Q: What does r2SCAN give for Y2FeZnC [P4/mmm]?
A: The DOS(E_F) is 0.58 per eV per atom.